Compound & Symmetry & Case & Theory & Result \\
\hline
Rh$_3$Ni & No. 221 & (111)-oriented surface, 10.7 Å thick & DFT (PBEsol) & mean nearest-neighbour distance 2.595 Å; distance between the top and bottom atomic planes of the slab 8.532 Å; closest atom–atom distance 2.568 Å \\
RbAgS3 & - & (001) film, about 10 Å thick (on the ordered crystal's own axes), with Te for the outermost S & DFT (PBEsol) & mean nearest-neighbour distance 2.444 Å; vertical height h between the lowest and highest atoms 10.36 Å; nearest-neighbor distance between a substituted site and the rest of the film 2.439 Å \\
AuPd2InSn2 & P-3m1 & (10-10) surface, 7.9 Å film & r2SCAN meta-GGA & mean nearest-neighbour distance 2.650 Å; distance between the top and bottom atomic planes of the slab 6.681 Å; closest atom–atom distance 2.594 Å \\
At & Cmce & sheet, 3 layers & HSE06+D3 & mean nearest-neighbour distance 2.934 Å; vertical height h between the lowest and highest atoms 8.164 Å; average layer-to-layer distance 4.082 Å \\
CaPtP & No. 187 & (11$\bar{2}$0)-oriented surface, 10.0 Å thick & r2SCAN meta-GGA & mean nearest-neighbour distance 2.537 Å; distance between the top and bottom atomic planes of the slab 8.486 Å; closest atom–atom distance 2.279 Å \\
YNi$_2$Sb$_2$ & No. 129 & (100)-oriented surface, 6.5 Å thick & r2SCAN meta-GGA & mean nearest-neighbour distance 2.585 Å; distance between the top and bottom atomic planes of the slab 5.219 Å; closest atom–atom distance 2.404 Å \\
In$_5$Sn$_6$ & No. 12 & (110)-oriented surface, 10.8 Å thick & DFT (PBEsol) & mean nearest-neighbour distance 3.010 Å; distance between the top and bottom atomic planes of the slab 8.778 Å; closest atom–atom distance 2.921 Å \\
Zr$_3$TaTe$_8$ & No. 166 & 2D sheet, 2 monolayers & r2SCAN+D3(BJ) & mean nearest-neighbour distance 2.851 Å; vertical height h between the lowest and highest atoms 10.66 Å; average layer-to-layer distance 7.018 Å \\